First-principles data

| Formula | Case | Theory | Remark | Thermodynamically stable charge state for all Fermi levels in the gap of amorphous InGaZnO4 [e] |
|---|---|---|---|---|
| germanium substituting for aluminum near the interface of amorphous Al2O3 on amorphous InGaZnO4 | 0.5 Å into the amorphous Al2O3 from interface 2, at a site bonded to 4 O | hybrid DFT (HSE06) | one site in one model; shallow levels aren't counted | 1 |